First-principles data

1. TiWO5 (Amm2, no. 38): PBEsol volume 12.9 Å³/atom